First-principles data

Calculations on monoclinic Sr2In2Al (100) in No. 12 (t_film = 10.4 Å) with r²SCAN yield a mean NN distance of 3.033 Å, a film thickness t from the outermost nuclear positions of 9.279 Å and a closest atom–atom distance of 2.686 Å.